Calculations on Pt2Pd3 (I4/mmm) (+1.5% biaxial strain in the (110) plane, other dimensions held) with r2SCAN (remark: without LO-TO splitting) yield a top zone-centre optical mode of 186 1/cm.

With r2SCAN, we obtain for Ba2Sc2Ag2SeS5 (Cm) a me* of 0.56 m_0.

Calculations on molybdenum diarsenide (C2/m, #12) (starting from the C2 structure) with HSE06 (remark: doubtful: it includes the strain energy of another functional's geometry) yield an E_form of -0.33 eV/atom.

Calculations on InNbF₆ (Fm3̄m, #225) with RS-DDH yield a computed VBM–CBM gap of 6.50 eV.

With PBEsol, we obtain for Cd₃SnSe₄ (Pm3̄m, #221) an atomic volume of 23.2 A^3/atom.

Calculations on InAl₂P₃ (P3m1, #156) (under an applied pressure of 3 GPa) with PET-OMAD-S (machine-learned potential) yield a κl,avg (300 K) of 27.30 W m-1 K-1, a basal-plane (⊥ c) lattice thermal conductivity at T = 300 K of 32.55 W m-1 K-1, a c-axis component of the lattice thermal conductivity tensor at 300 K of 16.79 W m-1 K-1 and a Tr(κL)/3 at 300 K with zero isotopic mass variance of 27.34 W m-1 K-1.

With PET-OMAD-S (machine-learned potential), we obtain for ordered Sr₀.₅Ca₀.₅Te (R3̄m, #166) (remark: without LO-TO splitting) a top zone-centre optical mode of 195 1/cm.

Calculations on Y₂PtTe (R3m, #160) with rev-vdW-DF2 yield a near-Fermi-level density of states (DOS, window half-width ≈ 0.2 eV) of 0.322 states/eV per atom and a Fermi-surface average of vF of 3.285 10⁵ m/s.